DFT results

## β-quartz SiO2, -1.6% biaxial strain in the (0001) plane
BKS (force field) results
E_strain: 3.489 meV atom⁻¹
average in-plane stress (tensile positive): -2.528 GPa

## Ti2STe2Se, sheet
revPBE results
vacuum work function: 4.87 eV

## rock-salt ZrN (Fm-3m, #225), +4.5% biaxial strain in the (110) plane, other dimensions held
GGA-PBEsol results
N(E) within ~0.2 eV of E_F: 0.353 states/eV per atom
average v_F: 9.502 10⁵ m/s
E_strain: 84.62 meV atom⁻¹
average in-plane stress (tensile positive): 22.90 GPa

## HfTi2VO8 (P2/m, #10)
GGA-PBEsol results
magnetic moment: 0.08 Bohr magnetons per atom